Computed values

Calculations on the band of the Ru-O stretch of O bonded to Hf and three Ru (3 modes per cell) at the reacting site after the step Hf(NMe2)4 → Hf(NMe2)3* + NMe2* on Ru(0001), with a quarter layer of O in hcp hollows (2×2) (supercell cross-section 1.0 nm²) with r2SCAN+rVV10 (remark: the product may have lower forms) yield a mean bond distance of the stretching bonds of 2.095 Å, a longitudinal interatomic force constant (Cartesian IFC) of the bond of 6.5 eV/Å² and a contrib. of named motion to band of 47 %. Calculations on Sc on Hf's site next to interstitial Cu in monoclinic HfO2 (P21/c) (net spin 1 μB at charge +1 and 0 μB at charge 0) with HISS (remark: the host also self-traps holes; such barriers missed their lab check, and real ones can be far lower) yield a non-radiative hole-capture barrier by Marcus theory, starting from charge state 0 of 0.46 eV. Calculations on Hf on Ga's site next to interstitial O in beta-Ga2O3 (C2/m) (charge 0, spin 1/2, on the Ga site with 6 O at a mean 2.00 Å, about C1 symmetry, nucleus: Ga with 5 O at 1.86 to 2.00 Å, 2.0 Å from the atom with the most spin) with HSE06 hybrid DFT (remark: this charge is never the stable one; the isotropic part lacks core polarization) yield a gallium-69 hyperfine parameter along the principal axis of weakest coupling of -89.9 MHz, a ⁶⁹Ga A-tensor eigenvalue of intermediate magnitude of -92.7 MHz and a gallium-69 hyperfine parameter along the principal axis of strongest coupling of -98.3 MHz. Calculations on an O vacancy with added H and Cl near the interface of SiO2 on Si(001) (model 2) (depth in Si = 0.8 Å, relative to interface 1) with HSE06 hybrid DFT (remark: one site in one model) yield a total spin moment in charge state +1 of 1 μB and a Hirshfeld spin moment of the Si atom carrying the most spin, charge state +1 of 0.49 μB. Calculations on H interstitial near the amorphous HfO₂/amorphous Al₂O₃ interface (z = 1.1 Å into a-Al₂O₃ (z = 0 at interface 1), nearest bonded atoms 1 O at q = +1, 1 Al and 1 Hf at q = -1) with r2SCAN meta-GGA (remark: one site in one model; its depth differs with its charge; the same calculation in HSE06 missed its lab check) yield an effective U for charge state 0 of -3.24 eV. With DFT (PBEsol), we obtain for a 5-atom Cu cluster on θ-TaN(0001), with a full layer of NH in the places of the next N (lowest flat-lying form) (remark: an idealized termination; the flat form isn't level) a shortest distance to a surface H atom of 1.95 Å, a Σq_Bader over the cluster atoms of 1.10 e and a cluster–substrate binding energy excluding the relaxation of the detached cluster (positive = bound) of 2.72 eV. Calculations on the gas-phase reaction Mn(CF3)(CO)5 → Mn(CF3)(CO)4 + CO with a collision-limit estimate on CCSD(T)//PBE0-D3(BJ) (remark: not checked against measurements) yield a log10(k∞,max/s⁻¹) at 200 °C of 1.7, a log10(k∞,max/s⁻¹) at 300 °C of 4.6 and a log10(k∞,max/s⁻¹) at 400 °C of 6.7. With r2SCAN + T-matrix, we obtain for the point defect Ptᵢ in zinc-blende gallium arsenide (F-43m) (charge state q = 0) (remark: not checked against measurements; rough, as an atom is too loosely held to be harmonic) a lowest phonon scattering resonance frequency (sharp or broad) from phase-shift analysis of 0.52 THz.